When Ni on Si's site in zinc-blende SiGe (F-43m) (an ordered alloy, charge -1, spin 1/2, about Cs symmetry, nucleus: Ni with 4 Ge at 2.29 to 2.35 Å, part of the defect and with the most spin) is calculated with HSE06 (remark: transition-metal guests' couplings missed their lab check; not the lowest state that a search found; not HSE06's ground state; much of the isotropic part may be the PAW potential's error; the orbital term is left out, and may be large), the nickel-61 hyperfine coupling tensor eigenvalue closest to zero is 13.9 MHz, the nickel-61 hyperfine interaction tensor eigenvalue of second-largest magnitude is -36.3 MHz, the ⁶¹Ni principal hyperfine coupling constant (largest in magnitude) is 98.3 MHz and the core-polarization contribution to the ⁶¹Ni isotropic hyperfine coupling constant is 76.3 MHz.